First-principles data

Ba3 Ge2 Si2 in Immm, #71 (at 6 GPa) was studied in rVV10, where its electronic DOS in a window of about ±0.2 eV centered on the Fermi energy equals 0.534 states/eV per atom.

Au1 Ga3 Zr2 in R-3m, #166 (+2.4% biaxial strain in the (11-20) plane, other dimensions held) was studied in DFT-HSE06, where its electronic DOS in a window of about ±0.2 eV centered on the Fermi energy equals 0.343 states/eV per atom.

Within DFT-r2SCAN, Ag6 Au2 Bi1 in Immm, #71 (at 6 GPa) (remark: doubtful: the k-mesh, or the interpolation on it, may be too coarse) is found to have an electronic DOS in a window of about ±0.2 eV centered on the Fermi energy of 0.229 states/eV per atom.

Within DFT-HSE06, Co3 Mn1 Ni2 Pt2 in P-4m2, #115 (at 16 GPa) is found to have an electronic DOS in a window of about ±0.2 eV centered on the Fermi energy of 0.344 states/eV per atom, a spin polarization ratio near the Fermi energy of -34.26 % and a largest single-site spin moment (m_max) of 3.982 μ_B.

Experiment gives Cu3Al (bcc, Im-3m) a Young's modulus of 81.4 GPa (polycrystal, 873 K). L12 Cu3Al was studied in DFT-r2SCAN, where its electronic DOS in a window of about ±0.2 eV centered on the Fermi energy equals 0.283 states/eV per atom, its average Fermi velocity equals 11.08 10⁵ m/s, its Voigt–Reuss–Hill shear modulus equals 48.66 GPa, its E_Hill equals 131.5 GPa, its single-crystal elastic constant C11 equals 168.1 GPa and its single-crystal elastic constant C12 equals 137.1 GPa.

Fe1 Pd4 Pt4 in I4/mmm, #139 was studied in DFT-r2SCAN, where its electronic DOS in a window of about ±0.2 eV centered on the Fermi energy equals 0.822 states/eV per atom, its spin polarization ratio near the Fermi energy equals -16.89 % and its largest single-site spin moment (m_max) equals 3.530 μ_B.

Within DFT (LDA), GePbC in P-3m1 is found to have an electronic DOS in a window of about ±0.2 eV centered on the Fermi energy of 0.179 states/eV per atom.

Within vdW-DF-C09, NiCoSi in P4/nmm is found to have an electronic DOS in a window of about ±0.2 eV centered on the Fermi energy of 1.030 states/eV per atom and a largest single-site spin moment (m_max) of 0.000 μ_B.

Within DFT-HSE06, As2 Ba1 Cu4 in R-3m, #166 (+1.6% biaxial strain in the (0001) plane) is found to have an electronic DOS in a window of about ±0.2 eV centered on the Fermi energy of 0.110 states/eV per atom.

Within DFT (LDA), FeIrAs in P-62m is found to have an electronic DOS in a window of about ±0.2 eV centered on the Fermi energy of 0.565 states/eV per atom, a spin polarization ratio near the Fermi energy of -65.09 % and a largest single-site spin moment (m_max) of 2.176 μ_B.

Within DFT-r2SCAN, Pd1 Sc2 Si2 in C2/m, #12 (+2.4% uniaxial strain along [001]) (remark: doubtful: the average over energy may be far from the value at the Fermi level itself, and can even change the other way) is found to have an electronic DOS in a window of about ±0.2 eV centered on the Fermi energy of 0.684 states/eV per atom.

Au2 Cd2 Sc1 Y1 in P4/mmm, #123 (-3% biaxial strain in the (110) plane) was studied in vdW-DF3-opt1, where its electronic DOS in a window of about ±0.2 eV centered on the Fermi energy equals 0.480 states/eV per atom.

cubic perovskite SrNbO3 in Pm-3m, #221 was studied in DFT-PBEsol, where its electronic DOS in a window of about ±0.2 eV centered on the Fermi energy equals 0.238 states/eV per atom.

In1 Ni4 U1 in F-43m, #216 was studied in MGGAC, where its electronic DOS in a window of about ±0.2 eV centered on the Fermi energy equals 1.147 states/eV per atom, its spin polarization ratio near the Fermi energy equals 41.44 % and its largest single-site spin moment (m_max) equals 2.355 μ_B.

Ru2CuAl6 in C2/m (+2.4% uniaxial strain along [100]) was studied in SCAN, where its electronic DOS in a window of about ±0.2 eV centered on the Fermi energy equals 0.200 states/eV per atom.

Within DFT-PBEsol, VMoN2 in Pmma is found to have an electronic DOS in a window of about ±0.2 eV centered on the Fermi energy of 0.481 states/eV per atom.

Pt1 Ru3 in Imm2, #44 was studied in HSE03, where its electronic DOS in a window of about ±0.2 eV centered on the Fermi energy equals 0.850 states/eV per atom and its average Fermi velocity equals 4.737 10⁵ m/s.

Within GW (G₀W₀@PBEsol), Ir2 Mg1 Mo1 in P4/mmm, #123 is found to have an electronic DOS in a window of about ±0.2 eV centered on the Fermi energy of 0.491 states/eV per atom and an average Fermi velocity of 6.694 10⁵ m/s.

Experiment gives unstrained Fe0.5Ni0.5 (alloy, Fm-3m) an ordered moment of 2.54 μB (single crystal, for Fe, 300 K, disordered, neutron scattering). Within DFT (LDA), tetrataenite (NiFe) (+2.25% uniaxial strain along [110]) is found to have an electronic DOS in a window of about ±0.2 eV centered on the Fermi energy of 0.813 states/eV per atom, an average Fermi velocity of 3.672 10⁵ m/s, a spin polarization ratio near the Fermi energy of -1.62 %, a largest single-site spin moment (m_max) of 2.296 μ_B, a strain-induced change in total energy of 2.451 meV atom⁻¹ and a uniaxial stress (+ tensile, − compressive) of 3.575 GPa.

A15 Nb3Sn in Pm-3n (-3% biaxial strain in the (110) plane, other dimensions held) was studied in DFT-HSE06 (remark: doubtful: the cells may differ in a second way, such as a distortion that only some of them made, so their differences needn't come from the stated change), where its electronic DOS in a window of about ±0.2 eV centered on the Fermi energy equals 0.822 states/eV per atom.

CrB-type WB was studied in AM05, where its electronic DOS in a window of about ±0.2 eV centered on the Fermi energy equals 0.398 states/eV per atom and its average Fermi velocity equals 6.575 10⁵ m/s.

MgScAl6 in P4/mmm was studied in DFT-r2SCAN, where its electronic DOS in a window of about ±0.2 eV centered on the Fermi energy equals 0.360 states/eV per atom, its Voigt–Reuss–Hill shear modulus equals 57.77 GPa, its E_Hill equals 141.2 GPa, its single-crystal elastic constant C11 equals 162.6 GPa, its single-crystal elastic constant C12 equals 43.16 GPa and its single-crystal elastic constant C13 equals 48.35 GPa.

Within rVV10, FeBr4 in I-42m is found to have an electronic DOS in a window of about ±0.2 eV centered on the Fermi energy of 0.835 states/eV per atom, a spin polarization ratio near the Fermi energy of 99.64 % and a largest single-site spin moment (m_max) of 3.202 μ_B.

Within DFT-r2SCAN, Ir2 Nb3 Zr3 in Pmm2, #25 (+3.38% shear strain between [100] and [001]) is found to have an electronic DOS in a window of about ±0.2 eV centered on the Fermi energy of 0.806 states/eV per atom, a strain-induced change in total energy of 2.839 meV atom⁻¹ and a shear stress of 1.495 GPa.

C11b Cr2Al (at 4 GPa) was studied in HLE17, where its electronic DOS in a window of about ±0.2 eV centered on the Fermi energy equals 0.789 states/eV per atom and its average Fermi velocity equals 2.936 10⁵ m/s.

Ba1 La1 O6 Ti2 in P4/mmm, #123 was studied in BLYP, where its electronic DOS in a window of about ±0.2 eV centered on the Fermi energy equals 0.278 states/eV per atom.

Cu5 Pt1 Ta1 Ti1 in Pmm2, #25 was studied in WC, where its electronic DOS in a window of about ±0.2 eV centered on the Fermi energy equals 0.700 states/eV per atom.

Cu2 Nb1 Ti3 in P4/mmm, #123 (+2.4% biaxial strain in the (100) plane, other dimensions held) was studied in OFR2, where its electronic DOS in a window of about ±0.2 eV centered on the Fermi energy equals 1.558 states/eV per atom.

Within HSE06+D3(BJ), In3Te4 in R-3m (-1.6% uniaxial strain along [1-100]) is found to have an electronic DOS in a window of about ±0.2 eV centered on the Fermi energy of 0.187 states/eV per atom.

PtCoGeSi in P4mm (on the lattice of PtTiGeSi) was studied in DFT-r2SCAN (remark: doubtful), where its electronic DOS in a window of about ±0.2 eV centered on the Fermi energy equals 0.497 states/eV per atom and its spin polarization ratio near the Fermi energy equals -52.76 %.

Within vdW-DF3-opt2, Au2 Ga1 Zn1 in P6_3/mmc, #194 (at 5 GPa) is found to have an electronic DOS in a window of about ±0.2 eV centered on the Fermi energy of 0.192 states/eV per atom.

Mo2 Te6 W1 in C2/m, #12 (+1.2% biaxial strain in the (001) plane) was studied in HISS (remark: doubtful: the average over energy may be far from the value at the Fermi level itself, and can even change the other way), where its electronic DOS in a window of about ±0.2 eV centered on the Fermi energy equals 0.463 states/eV per atom.